First-principles data

AlGaAs2(112) [zincblende (110)]/InGaAs2(112) [zincblende (110)], fit 2
functional: r2SCAN+rVV10 with HSE06 band edges
remark: not checked against measurements
valence band offset (film relative to the substrate): -0.42 eV
conduction band offset (film relative to the substrate): 0.77 eV